Simulation summary

According to DFT (LDA), LiBiS2 [R-3m] (-0.75% biaxial strain in the (0001) plane) has a volume of 20.0 Å³/atom.
At the DFT-PBEsol level, ScGa3Al2 [P-3m1, no. 164] (remark: doubtful) shows a Drude plasma energy (mean over directions) of 4.176 eV, a Drude plasma energy (in the basal plane) of 4.584 eV, a resistivity times mean free path, ρλ (mean over directions) of 23.78 10⁻¹⁶ Ω m² and a resistivity times mean free path, ρλ (along c) of 31.95 10⁻¹⁶ Ω m².
According to DFT-PBEsol, lithium thioindate [R-3m, no. 166] has an energy of formation of -0.94 eV/atom.
At the r2SCAN+D3(BJ)-ATM level, Zr3TiN4O2 [Amm2, no. 38] (remark: doubtful) shows a hole mass (harmonic mean over directions) of 0.586 m_e.
At the HSE03+SOC level, WRuIr2 [Amm2, no. 38] shows a volume of 14.1 Å³/atom.
According to DFT (r2SCAN), LuTiN2 [R-3m] (on the lattice of YTiN2) (remark: without LO-TO splitting) has a top optical phonon of 575 cm-1.
According to DFT (r2SCAN), TiTaCu [P4/nmm, no. 129] (under 6 GPa pressure) has a lattice constant a of 3.170 Å, a lattice constant c of 8.918 Å, a density of 10.84 g/cm³, a mean distance to the nearest neighbour of 2.651 Å, a shortest distance from Cu to its first shell of neighbours of 2.562 Å and a longest distance from Cu to its first shell of neighbours of 2.630 Å.
At the DFT (r2SCAN) level, Cs2Na3LiBiAs [Pm] shows a volume of 35.8 Å³/atom.
At the hybrid DFT (HSE06) level, Ca3SeC3 [P-6m2, no. 187] (uniaxial strain ∥ [0001]: -0.75%) shows a calculated band gap of 1.95 eV.
According to HISS, A15 Nb3Au (-1.5% equibiaxial strain in (111)) (remark: without LO-TO splitting) has a top optical phonon of 248 cm-1.
According to DFT (r2SCAN), Ca3Mg3Ga2 [P-62m, no. 189] has a density of states within about 0.2 eV of the Fermi level of 0.487 states/eV per atom.
According to hybrid DFT (HSE06), wurtzite cadmium oxide (input structure: wurtzite (B4)) has a calculated band gap of 1.12 eV. Experimentally, CdO (phase not stated) has a band gap of 0.84 eV (low-temperature data where available).
At the DFT (r2SCAN) level, NbW2RuC4 [Cmm2, no. 35] shows a phonon-limited resistivity at 300 K of 30.4 μΩ cm.
At the HISS level, VCr3B2 [Fmm2, no. 42] shows a calculated band gap of 0.00 eV.
At the PET-OMat-S (machine-learned potential) level, WMoN2 [Amm2, no. 38] (remark: without LO-TO splitting) shows a top optical phonon of 602 cm-1.
At the hybrid DFT (HSE06) level, Y3Co2Zn [P4/mmm, no. 123] shows a net moment of 0.22 μB/atom.